Computed values

Within HSE, tetragonal Cr1 Cs1 F3 in P4/mbm is found to have a HSE06 band gap reduction on ferromagnetic spin alignment of 0.74 eV and a FM-state bandgap (HSE06) of 3.59 eV.
Within HSE, monoclinic Cl4 Li2 Mn1 in C2/m is found to have a HSE06 band gap reduction on ferromagnetic spin alignment of 0.73 eV and a FM-state bandgap (HSE06) of 4.57 eV.
rhombohedral Bi1 F6 Fe1 in R-3 was studied in HSE, where its HSE06 band gap reduction on ferromagnetic spin alignment equals 0.35 eV and its FM-state bandgap (HSE06) equals 3.84 eV.
Within HSE, tetragonal cesium tetrafluoromanganate(II) in I4/mmm is found to have a HSE06 band gap reduction on ferromagnetic spin alignment of 0.73 eV and a FM-state bandgap (HSE06) of 4.49 eV.
Within HSE, rhombohedral chromic fluoride in R-3c is found to have a HSE06 band gap reduction on ferromagnetic spin alignment of 0.70 eV and a FM-state bandgap (HSE06) of 4.61 eV.
hexagonal Br7 Mn2 Rb3 in P63 was studied in HSE, where its HSE06 band gap reduction on ferromagnetic spin alignment equals 0.98 eV and its FM-state bandgap (HSE06) equals 3.64 eV.
rhombohedral Ni1 O2 Zn1 in R-3m was studied in HSE, where its HSE06 band gap reduction on ferromagnetic spin alignment equals 0.26 eV and its FM-state bandgap (HSE06) equals 3.06 eV.
Within HSE, monoclinic Cl3 Li1 Mn1 in C2/m is found to have a HSE06 band gap reduction on ferromagnetic spin alignment of 0.46 eV and a FM-state bandgap (HSE06) of 4.68 eV.
Within HSE, rhombohedral F6 Fe1 Sc1 in R-3 is found to have a HSE06 band gap reduction on ferromagnetic spin alignment of 0.26 eV and a FM-state bandgap (HSE06) of 5.35 eV.
Within HSE, SrCaMnAlO5 in Cm is found to have a HSE06 band gap reduction on ferromagnetic spin alignment of 1.93 eV and a FM-state bandgap (HSE06) of 0.95 eV.
Within HSE, RbFe(SO4)2 in P-3 is found to have a HSE06 band gap reduction on ferromagnetic spin alignment of 0.03 eV and a FM-state bandgap (HSE06) of 3.69 eV.
Within HSE, rhombohedral Ca3 Mn1 S4 in R-3m is found to have a HSE06 band gap reduction on ferromagnetic spin alignment of 0.42 eV and a FM-state bandgap (HSE06) of 2.68 eV.
Within HSE, Cs2MnF5 in P4/mmm is found to have a HSE06 band gap reduction on ferromagnetic spin alignment of 0.92 eV and a FM-state bandgap (HSE06) of 3.24 eV.
orthorhombic nickel(II) selenate in Cmcm was studied in HSE, where its HSE06 band gap reduction on ferromagnetic spin alignment equals 0.19 eV and its FM-state bandgap (HSE06) equals 4.26 eV.
tetragonal Cr1 F6 K2 Mg1 in P4/mmm was studied in HSE, where its HSE06 band gap reduction on ferromagnetic spin alignment equals 0.97 eV and its FM-state bandgap (HSE06) equals 2.92 eV.
cubic manganous fluoride in Pa-3 was studied in HSE, where its HSE06 band gap reduction on ferromagnetic spin alignment equals 0.52 eV and its FM-state bandgap (HSE06) equals 4.14 eV.
Within HSE, cubic Au1 F6 Fe1 Rb2 in Fm-3m is found to have a HSE06 band gap reduction on ferromagnetic spin alignment of 0.16 eV and a FM-state bandgap (HSE06) of 2.77 eV.
monoclinic dichromium pentafluoride in C2/c was studied in HSE, where its HSE06 band gap reduction on ferromagnetic spin alignment equals 0.04 eV and its FM-state bandgap (HSE06) equals 2.58 eV.
Within HSE, cubic Cr1 F6 K3 in Fm-3m is found to have a HSE06 band gap reduction on ferromagnetic spin alignment of 0.03 eV and a FM-state bandgap (HSE06) of 6.06 eV.
orthorhombic F5 K1 Mn1 in Immm was studied in HSE, where its HSE06 band gap reduction on ferromagnetic spin alignment equals 0.79 eV and its FM-state bandgap (HSE06) equals 3.11 eV.